Calculated properties

crystal, symmetry, system, method, surface energy σ [J/m²]
Te7O6F30, P-1, (101) surface, r2SCAN+rVV10, 0.2